Calculated properties

crystal & symmetry & theory & result \\
\hline
TaNb4Pt & P21/m & r2SCAN & n(Ta 5d) per atom summed over filled states 4.0; barycentre of the filled part of the Ta 5d band referenced to the Fermi energy -1.95 eV; n(Nb 4d) per atom summed over filled states 4.2; barycentre of the filled part of the Nb 4d band referenced to the Fermi energy -1.98 eV; n(Pt 5d) per atom summed over filled states 8.8; barycentre of the filled part of the Pt 5d band referenced to the Fermi energy -4.18 eV \\
Pb$_2$SICl & P3m1 & r²SCAN+rVV10 shifted to the HSE06 gap & refractive index at 589 nm (E ⊥ c) 2.74; refractive index n$_c$ at 589 nm 2.77 \\
Cs$_2$Zn$_2$CrTe$_4$ & C2/m & r²SCAN+rVV10 & splitting between the top valence band and the next same-spin band 0.17 eV \\
CrAl$_4$ & I4/m & r2SCAN & 400–700 nm absorption cross section per volume of a sphere in water in the small-particle limit 9.3 μm²/μm³; 700–1350 nm absorption cross section per volume of a sphere in water in the small-particle limit 2.9 μm²/μm³ \\
Y$_4$Sb$_3$Te & Pm$\bar{3}$m & r²SCAN+rVV10 & ⟨V$_{Bader}$⟩(Y) 16.9 Å³; ⟨V$_{Bader}$⟩(Sb) 42.3 Å³; ⟨V$_{Bader}$⟩(Te) 40.3 Å³ \\
SrLaMgIn & P4mm & r2SCAN & formation energy -0.34 eV atom⁻¹ \\
V$_2$CoGa & P4/mmm & r2SCAN & 400–700 nm absorption cross section per volume of a sphere in water in the small-particle limit 12 μm²/μm³; 700–1350 nm absorption cross section per volume of a sphere in water in the small-particle limit 4.7 μm²/μm³ \\
Y6RhS5 & C2/m & r2SCAN & stiffness coefficient c$_{11}$ 148 GPa; stiffness coefficient c$_{12}$ 48.6 GPa; stiffness coefficient c$_{13}$ 58.6 GPa; stiffness coefficient c$_{22}$ 147 GPa; stiffness coefficient c$_{23}$ 58.8 GPa; stiffness coefficient c$_{33}$ 138 GPa \\